In1 O1 Sc1 Y2 (#123) | r²SCAN | formation energy: -1.57 eV/atom
Al1 Sc1 Zn1 (#194) | r²SCAN | calculated energy band gap: 0.00 eV